Computed values

Within mBEEF, NiW (No. 63) is found to have an average DOS within approximately ±0.2 eV of the Fermi level of 0.720 states/eV per atom.
Within r2SCAN, AlBNbTi2 (No. 123) is found to have an average DOS within approximately ±0.2 eV of the Fermi level of 0.560 states/eV per atom.